Task: estimate the r²SCAN + SOC result for free holes in Bi4GeTe6S [P-3m1, No. 164] (remark: The undoped crystal's own electrons and holes change the coefficient by 10 μV/K or more up to 10¹⁹ per cm³ at 300 K, up to 10²⁰ at 600 K and up to 10²⁰ at 900 K, and the second set's often at heavier doping and lower temperature too. Those values, of which some even have their sign reversed, hang on the gap, and on giving electrons and holes the same relaxation time. r2SCAN can close a real gap. HSE06 gives these bands a gap of 0.06 eV).
Answer: thermopower S with 1e+18 carriers/cm³ at 600 K -7 μV/K and thermopower S with 1e+19 carriers/cm³ at 600 K 46 μV/K

Q: What does HSE06 + SOC give for free holes in C6H8O4Zn [P-1, No. 2] (remark: The holes are so heavy that they may hop rather than move in bands, which the calculation assumes)?
A: The thermopower S with 1e+18 carriers/cm³ at 600 K is 735 μV/K, the thermopower S with 1e+19 carriers/cm³ at 600 K is 537 μV/K, the thermopower S with 1e+20 carriers/cm³ at 600 K is 339 μV/K and the thermopower S with 1e+21 carriers/cm³ at 600 K is 146 μV/K.